DFT results

Formula; Space group; System; observed; Functional; Remark; Result
Fe-Pt-Ni compound Fe3Pt2Ni7; Pmmm, orthorhombic; -; -; EAM (force field); -; lowest optical phonon at the zone centre (negative if imaginary) 77.36 cm⁻¹
ScMg2Se3F; P-6m2, hexagonal; biaxial ε∥ = -1.5%, (0001) plane; -; DFT-PBEsol; -; static permittivity 20.3
Cu2AlGaO4 (copper aluminum gallium oxide); P-3m1, trigonal; -; -; SevenNet-l3i5 (machine-learned potential); without LO-TO splitting; top optical phonon 760 cm⁻¹
Na2TaNbO6 (sodium tantalum niobium oxide); P4/m, tetragonal; -; -; SevenNet-l3i5 (machine-learned potential); without LO-TO splitting; top optical phonon 850 cm⁻¹
wurtzite AlAs; P63mc; +3% biaxial strain in the (0001) plane; unstrained AlAs (cubic, F-43m): smallest direct gap 2.95 eV; GW (G₀W₀@LDA); -; calculated smallest direct gap 1.579 eV
zirconium diphosphide; P6/mmm, hexagonal; with the lattice vectors of YP2; -; DFT-PBEsol; -; "density of states within about 0.2 eV of the Fermi level 0.548 states/eV per atom; mean Fermi velocity 7.336 10⁵ m/s"
Ga6AsSb5; Cm, monoclinic; -; -; DFT-r2SCAN; doubtful: the gap is so narrow that the bands may be inverted; hole mass (harmonic mean over directions) 0.058 m_e
TaTiSi2 (tantalum titanium silicide); Cmmm, orthorhombic; -; -; DFT-r2SCAN; -; energy of formation -0.38 eV per atom